Simulation summary

Compound & Functional & Remark & Nitrogen-hydrogen distance in the activated complex (bond being broken) [Å] & Modulus of the imaginary harmonic frequency of the transition structure on a rigid slab [cm-1] & net Bader charge of the adsorbate at the transition state [e] & Zero-point energy contribution to the forward activation barrier [eV] \\
\hline
the reaction Mo(NH)Br2* → MoNBr2* + H* on Mo/N-terminated β-Mo2N(001) & rev-vdW-DF2 & a lower path, on which other bonds change too, may exist & 1.47 & 1204 & -1.25 & -0.18 \\
the reaction CNH* → CN* + H* on Ru(10-11) & rev-vdW-DF2 & - & 1.48 & 1136 & -0.78 & -0.16 \\